Simulation summary

MoS$_{2}$Se$_{2}$Ta (P3m1), (4,4) superlattice | PBE+D3(BJ) | D$_{calc}$: 7.181 g cm⁻³ | average nearest-neighbor distance ⟨d$_{NN}$⟩: 2.498 Å | unit-cell edge length a: 3.286 Å | cell length c: 24.67 Å | mean interatomic distance between sulfur and its 3 nearest neighbouring atoms: 2.449 Å | mean interatomic distance between selenium and its 3 nearest neighbouring atoms: 2.548 Å
ordered In$_{0.5}$Ga$_{0.5}$S, free-standing 2D crystal, parallel bilayer, S-on-In stacking | PBEsol+D3(BJ) (remark: doubtful) | VBM depth below vacuum: 6.3 eV
MoSSe, free-standing 2D crystal, 2L, θ = 180°, S-over-hollow registry | HSE06 hybrid DFT (remark: doubtful) | VBM depth below vacuum: 4.9 eV
CdAg (P-6m2), 1 + 1 superlattice | GGA-PBE (remark: doubtful) | bulk resistivity × MFP, directional mean: 8.873 10⁻¹⁶ Ω m² | ρ$_{0λ}$ within the basal plane: 8.487 10⁻¹⁶ Ω m²